Simulation summary

Task: estimate the HSE06 on r2SCAN geometries result for an O atom (bonded to 3 In and 1 Ga; to 3 In without the defect; 3.57 Å from the defect) at interstitial H (charge -1; as a hydroxyl; nearest metals Zn at 2.5 Å, In at 2.9 Å, Ga at 3.3 Å, Ga at 3.4 Å and Zn at 3.6 Å) in a-InGaZnO<sub>4</sub> (low density, 4.75 g/cc) (remark: such values missed their lab check; a learned potential made the glass; it may ionize in a larger cell; metals trap two of the electrons, and in HSE06 such forms are almost never as stable as charge +1).
Answer: ¹⁷O quadrupolar coupling constant C_Q 5.32 MHz

Q: What does LAK on r2SCAN geometries give for an O atom (bonded to 3 In and 1 Zn; 3.24 Å from the defect) at interstitial H (charge -1; as a hydroxyl; nearest metals In at 2.5 Å, In at 2.6 Å, In at 2.6 Å, In at 2.7 Å and Zn at 3.4 Å) in amorphous oxide with a metal composition of In:Ga:Zn = 5:1:3 (remark: such values missed their lab check; a learned potential made the glass; it may ionize in a larger cell; metals trap two of the electrons, and in HSE06 such forms are almost never as stable as charge +1; includes a lasting rearrangement of the glass)?
A: The ¹⁷O quadrupolar coupling constant C_Q is -2.29 MHz.

Task: estimate the LAK on r2SCAN geometries result for an O atom (bonded to 2 In, 1 Ga and 1 Zn; 3.15 Å from the defect) at interstitial H (charge -1; as a hydroxyl; nearest metals Zn at 2.5 Å, In at 2.7 Å, Ga at 2.8 Å, In at 2.8 Å and In at 3.0 Å) in amorphous oxide with a metal composition of In:Ga:Zn = 1:3:2 (remark: such values missed their lab check; a learned potential made the glass; metals trap two of the electrons, and in HSE06 such forms are almost never as stable as charge +1; includes a lasting rearrangement of the glass).
Answer: ¹⁷O quadrupolar coupling constant C_Q 3.49 MHz